Simulation summary

The point defect Se_Ge in zinc-blende GeSi (ordered model, q = +1, S = 1/2, without phonon-carrier scattering, n_def = 1×10²⁰ cm⁻³, T = 300 K, within the RTA) was studied in r2SCAN + T-matrix and Boltzmann transport (remark: this method missed its lab check on dopants that give free carriers; leaves out scattering by the defect's spin or reorientation; the real, disordered material conducts heat much less well), where its ν at 50% cumulative κL equals 1.4 THz and its MFP at the 50% point of the phonon thermal conductivity accumulation function equals 360 nm.
Within PBEsol (partly with r2SCAN force constants) + T-matrix and Boltzmann transport, Sb on Si's site in β-Si3N4 in P63/m (charge -1, Sb relaxed off the site, like an interstitial beside a vacancy, no free-carrier scattering, 1e20 defects/cm³, 300 K, relaxation-time approximation) (remark: the same calculation in r2SCAN missed its lab check on dopants that give free carriers; the defect's scattering is probably a little low; this method makes the pure crystal's conductivity far too high) is found to have a ν at 50% cumulative κL of 3.7 THz and a MFP at the 50% point of the phonon thermal conductivity accumulation function of 68 nm.